Calculated properties

DFT-PBEsol predicts that the step along [001] on the (110) surface of RuAl (Pm-3m) (unreconstructed, one layer high, from the vicinal (320) surface with terraces 10.5 Å wide, second lowest-energy edge termination in PBEsol at midway chemical potentials, whose least coordinated atom is Ru with 8 neighbours, with 0.5 fewer Al atoms per period than the crystal and its terraces would have) (remark: such dipoles came out smaller than the few measured ones) has an electric dipole moment of one repeat length of step (positive for work function change ΔΦ < 0) of 0.147 D. transition-state theory on r²SCAN+rVV10 gives the reaction O-H* + Ru(EtCp)2 → O-Ru(EtCp)* + EtCpH (Ru(EtCp)2 = bis(ethylcyclopentadienyl)ruthenium) at a full inhibitor layer of bis(dimethylamino)dimethylsilane (bound by SiMe2(NMe2)2 + H* → SiC4H12N* + C2H7N; 2.3 per nm²), less one molecule per cell, on hydroxylated m-ZrO$_{2}$($\bar{1}$11) with 4.5 × 10¹⁴ bridging OH/cm² (10 Pa gas pressure, 1.33 nm² cell) (remark: not checked against measurements; with estimated vibrations) a log10 of the site-normalised net rate (s⁻¹) at 150 °C, parallel reactions not considered of -20.4, a log10 of the site-normalised net rate (s⁻¹) at 250 °C, parallel reactions not considered of -16.9 and a log10 of the site-normalised net rate (s⁻¹) at 350 °C, parallel reactions not considered of -14.5. transition-state theory on HSE06-D3(BJ)//r²SCAN+rVV10 gives the reaction GeCl4(g) + H* → GeCl3* + HCl(g) (exchange with a surface group; the two bonds swap partners) at a surface Si atom on H-passivated Si(001)-(2×1) (2.36 nm² surface cell) (remark: not checked against measurements) a base-10 logarithm of the rate constant (s⁻¹) at 800 °C, with the adsorbed state as the initial state of 6.0 and a base-10 logarithm of the rate constant (s⁻¹) at 1000 °C, with the adsorbed state as the initial state of 7.2. rev-vdW-DF2//r²SCAN+rVV10 gives the reaction [C2H5O]* + MoF6 → F* + [C2H5O]MoF5 at a full inhibitor layer of ethanol (bound by EtOH + OH* → C2H5O* + H2O; 5.4 per nm²), less one molecule per cell, on non-crystalline Al$_{2}$O$_{3}$ with 7.2 surface OH groups per square nanometer (1.11 nm² supercell) (remark: not checked against measurements; from a constrained structure, not a true saddle; one patch of a glass that a learned potential made; the slab has a lower form) an E$_{TS}$ relative to the separated reactants of -0.28 eV and an activation barrier relative to the adsorbed state of 0.43 eV. CCSD(T)//ωB97X-D3(BJ) predicts that the gas-phase dissociative ionization e⁻ + GeCl(NMe2) → Ge(NMe2) + Cl⁺ + 2 e⁻ (remark: not checked against measurements) has a 0 K thermochemical threshold energy of 17.06 eV. detailed balance with unit sticking on rev-vdW-DF2 predicts that HF adsorbed on the Cu(111) surface (remark: this method missed its lab check on binding energies) has a log10 k$_{des}$ (s⁻¹) at 200 °C of 11.9, a log10 k$_{des}$ (s⁻¹) at 300 °C of 12.1 and a log10 k$_{des}$ (s⁻¹) at 400 °C of 12.2. r²SCAN+rVV10 predicts that atomic Cl adsorbed on fluorinated MgO(111), with 13.1 bridging F per nm² (surface concentration 1.09E14 cm-2) has a Q$_{Bader}$(adsorbate), net of -0.03 e, an adsorption-induced change in vacuum level, ΔE$_{vac}$ of 0.15 eV and an unsigned net spin moment of the adsorbate by Hirshfeld population analysis of 0.94 μB. PBEsol on HSE06 geometries gives the V$_\text{Ga}$-V$_\text{N}$ complex in wurtzite gallium nitride (P6$_{3}$mc) (charge -1, spin 1/2, about C1 symmetry, nucleus: N with 3 Ga at 1.92 to 1.93 Å, with the most spin) a ¹⁴N Fermi contact hyperfine constant of 23.1 MHz, an axial part b of the ¹⁴N hyperfine interaction (A∥ = a$_{iso}$ + 2b) of 27.6 MHz, a ¹⁴N quadrupole coupling constant e²qQ/h of 2.19 MHz and a Voronoi spin population of the atom of 0.608 electrons. ωB97X-D3(BJ) predicts that gaseous Mg(iPr)Cl⁺ (doublet, cation of: chloro(isopropyl)magnesium) has a zero-point vibrational energy (ZPVE) of 2.501 eV. B3LYP-D4/C-PCM predicts that the first intermediate in the aqueous cleavage of the Si-O bond of SiF2-O in the ring SiF2O(SiH2O)4 (a cluster model of SiO2) by water (helped by H3PO4) (3 further explicit waters, etchant at 1 mol/L, associative path; at this point: adduct) has a length of the Si–O bond to the leaving group of 1.688 Å. r²SCAN+rVV10 predicts that wurtzite-structure GaN with 16.7% of its cation sites occupied by In (unstressed, one Ga$_{40}$In$_{8}$N$_{48}$ SQS, +P to −P along the lowest unconstrained path located, 48 f.u. switched) (remark: not checked against measurements) has a switching barrier E$_{b}$ of 119.7 meV per formula unit. LAK on r²SCAN geometries gives an O atom (bonded to 1 In and 3 Zn; 3.17 Å from the defect) at an O vacancy holding one H (charge -1; as H on metal; the missing O was bonded to 1 In, 1 Ga and 2 Zn; nearest metals Zn at 1.6 Å, In at 1.6 Å, Zn at 2.1 Å, Zn at 2.4 Å and Ga at 2.9 Å) in amorphous In-Ga-Zn-O (In:Ga:Zn = 1:1:4) (remark: such values missed their lab check; a learned potential made the glass; it may ionize in a larger cell; metals trap two of the electrons, and in HSE06 such forms are almost never as stable as charge +1) a ¹⁷O quadrupolar coupling constant C_Q of 2.84 MHz.